Simulation summary

r²SCAN predicts that VPd6Ag [P4/mmm] has a bulk modulus B of 171 GPa.
r²SCAN predicts that monoclinic Ba₂Sn₃Ge₂ [C2/m] has a bulk modulus B of 36 GPa.